Compound  Functional  Interfacial work of separation [J/m2]  Shortest interfacial contact distance [Å]  Interfacial contact potential [eV]
P63/mmc Zr(0001) on Fm-3m Pb(111), fit 3  r2SCAN+rVV10  2.26  2.99  0.570